Simulation summary

2H-tungsten diselenide, pair made of substitutional O on the Se site and substitutional Ta on the W site (O_Se–Ta_W), 2H polytype, at the measured lattice, charge -1, Cs symmetry by GGA-PBEsol => average distance between the defect O atom and 2 neighboring W atoms 2.064 Å